Compound	Space group	Case	Theory	Remark	Result
amorphous In-Ga-Zn-O (In:Ga:Zn = 1:3:6)	-	O atom (neighbours Zn at 1.85 Å (which has 3 O), Zn at 2.03 Å (4 O), Zn at 2.07 Å (4 O), In at 2.18 Å (5 O)), sample 8, generated by quenching, no defect introduced, smeared by 1 eV, energy axis anchored to the peak position measured for ZnO	r2SCAN with half a core hole	not checked against measurements; a learned potential made the glass	O K-edge σ_abs at peak 1 of 4 0.80 Mb; oxygen K-edge photoabsorption cross section at peak 2 of 4 1.08 Mb; O K-edge XANES peak cross-section (peak 3 of 4) 1.04 Mb; oxygen K-edge X-ray absorption cross section at peak 4 of 4 0.48 Mb
niobium monocarbide (NbC)	No. 225	under uniaxial tension along [110], all other stress components relaxed	DFT-r2SCAN	past the first instability in r2SCAN	energy relative to the unstrained structure at 40% tensile strain 1125.2 meV per atom; energy relative to the unstrained structure at 42.5% tensile strain 1215.2 meV per atom; energy relative to the unstrained structure at 45% tensile strain 1303.8 meV per atom
amorphous In-Ga-Zn-O (In:Ga:Zn = 3:1:2)	-	In atom (bonded to 5 O and 1 H; to 6 O without the defect; 2.23 Å from the defect) at an O vacancy holding one H (charge -1; as H on metal; the missing O was bonded to 3 In and 1 Ga; nearest metals In at 2.0 Å, Ga at 2.1 Å, In at 2.2 Å, In at 2.2 Å and Zn at 3.3 Å)	DFT-r2SCAN	such values missed their lab check, which had only other elements; a learned potential made the glass; it may ionize in a larger cell; metals trap two of the electrons, and in HSE06 such forms are almost never as stable as charge +1	QCC C_Q for In-115 201 MHz; quadrupolar asymmetry parameter ηQ 0.89
reactant complex of the gas-phase ligand exchange Co(tmeda)Cl2 + Al(CH3)3 → Co(tmeda)(CH3)Cl + Al(CH3)2Cl	-	quartet; tmeda: tetramethylethylenediamine	ωB97M-V//ωB97X-D3(BJ)	not checked against measurements	relative enthalpy at 298 K (vs. separated reactants) -73.4 kJ/mol
gas-phase formation of NbH2Cl3 and HCl from NbHCl4 and H2 by protonolysis	-	-	PW6B95-D3(BJ)//ωB97X-D3(BJ)	the same calculation in ωB97M-V missed its lab check on transition metals' reaction enthalpies	heat of reaction ΔH at 298 K 124.9 kJ/mol
individual B atom on the (100) surface of Mo	-	-	transition-state theory on RPBE	the same calculation in r2SCAN+rVV10 missed its lab check on barriers; the prefactor is assumed, and may be tenfold off	k_hop per path along the easiest direction (T = 25 °C) 6.4e-17 s⁻¹; k_hop per path along the easiest direction (T = 100 °C) 5.3e-11 s⁻¹; k_hop per path along the easiest direction (T = 250 °C) 0.00033 s⁻¹; k_hop per path along the easiest direction (T = 400 °C) 2.0 s⁻¹
SiHCl3 adsorbed on Si-terminated tetragonal MoSi2(112) precovered with 3.6 (Cp) per nm²	-	simulation cell of 1.65 nm² in the surface plane	rev-vdW-DF2	the search may have missed a lower arrangement of the layer	longest intra-adsorbate Cl-Si bond length 2.05 angstrom; length of the Si–H bond in the adsorbed state 1.48 angstrom
single Sb adatom at an A step (with a square microfacet) of Ru(0001)	-	-	r2SCAN+rVV10	the slab's magnetism may be an artefact	total-energy difference, adatom at the base of the step minus adatom on the terrace -1.075 eV
the aqueous cleavage of the Si-N bond of Si(NHSiH3)(NH2)2-NH2 (a cluster model of silicon nitride) by H2PO4⁻	-	3 further explicit waters, etchant at 1 mol/L, an alternative to the lowest path found, associative path	ωB97M-V/C-PCM//B3LYP-D4	this method missed its lab check; ωB97M-V's Si-N barriers are far below those from measured etch rates	largest free energy barrier at 25 °C measured from the reactants or any preceding minimum 45.7 kJ/mol
β-Si3N4(0001) (6.0 OH/nm², 6.0 NH/nm²) after uptake of 5.3 HF/nm²	-	lateral cell area of 1.50 nm²	r2SCAN+rVV10	a rebuilt layer, which a real surface needn't reach; the starting surface has a lower form	Bader charge before modification (mean), lifted surface N bonded to 1 added H -2.01 e; final mean Bader charge on lifted surface N with 1 bonds to added H -1.63 e; avg. N–Si backbond length, pre-modification (only bonds left intact, raised surface N with 1 added H attached) 1.716 angstrom; mean intact N–Si back-bond length after modification for a raised surface N atom bound to 1 added H 1.680 angstrom
amorphous In-Ga-Zn-O (In:Ga:Zn = 2:1:1)	-	O vacancy with one H 2.3 Å away (charge 0; as H on metal; the missing O was bonded to 4 In; the metals nearest to the vacant site are In at 1.9 Å, In at 2.3 Å, In at 2.6 Å, In at 2.8 Å and In at 3.5 Å)	DFT-r2SCAN	not checked against measurements; a learned potential made the glass; this form is never the stable one in HSE06	overall ESR hyperfine broadening from In, Ga and H nuclei (standard deviation σ) 336.5 mT; second-moment width √M2 of the full In, Ga and H ESR hyperfine envelope omitting the nucleus with the largest share of M2 36.0 mT; normalized participation ratio of the spin density (~170-atom cell) 0.041
gas-phase insertion reaction of SiHCl with SiCl4 giving SiHCl2SiCl3	-	-	PBE0-D3(BJ)//ωB97X-D3(BJ)	-	heat of reaction ΔH at 298 K -208.1 kJ/mol
the aqueous equilibrium [In(C2H3O2)2(H2O)4]⁺ + C2H3O2⁻ ⇌ [In(C2H3O2)3(H2O)3] + H2O	-	ligand, in any protonation state: acetate	ωB97M-V/SMD//B3LYP-D4 with 12 explicit outer waters	this method missed its lab check; the method's mean absolute error on like measurements is 2.5 log units	log K for binding at 25 °C 3.1; standard molar Gibbs energy of reaction at 25 °C -17.8 kJ/mol
2H-MoTe2 (P63/mmc) doped on the Te site to N/(N + Te) = 6.25% (1.6×10²¹ cm⁻³)	-	layered crystal in bulk form, neutral dopant superlattice, r2SCAN+rVV10 cell parameters of the undoped host, SOC excluded	r2SCAN on r2SCAN+rVV10 geometries	not checked against measurements	ratio of doped to undoped valence-band velocity, folding-corrected, at the level for one hole per dopant 0.89; surviving spectral weight of the unfolded band (VB, at the energy for 1 hole/dopant) 59 %; N site projection of the valence band at the Fermi level of one hole per dopant 0.4 %; share of the band on the replaced atom before doping, valence band, at the level that one hole per dopant would reach 1.1 %
amorphous In-Ga-Zn-O (In:Ga:Zn = 4:1:1)	-	O atom (neighbours Ga at 1.85 Å (which has 3 O), Ga at 1.85 Å (4 O), In at 2.24 Å (6 O); 2.82 Å from the defect) at interstitial H (charge -1; as H on metal; nearest metals Ga at 1.6 Å, In at 2.0 Å, In at 3.1 Å, In at 3.3 Å and In at 3.4 Å)	DFT-r2SCAN	not checked against measurements; a learned potential made the glass; usually not the lowest form at this charge; includes a lasting rearrangement of the glass; without the cell's charged background, about 0.2 eV higher per unit of positive charge; with the core hole its sign may differ	O 1s binding energy shift in the initial-state approximation, relative to the O mean in the pristine film 0.49 eV; initial-state O 1s core-level shift (CLS) from the same atom's binding energy in the pristine structure 0.24 eV
the reaction Ni(CH2CHCH2)2* → Ni(CH2CHCH2)(CH2CHCH)* + H* on Al/Ni-terminated NiAl(110) precovered with 10.7 H per nm²	-	0.94 nm² cell	harmonic transition-state theory on RPBE//rev-vdW-DF2	the layer rearranges into a higher form than its reference, and a lower one may exist; may be too fast, as any rise to the separated fragments isn't counted	decadic logarithm of the reactive sticking coefficient at 300 °C in the absence of blocking by the layer -23.8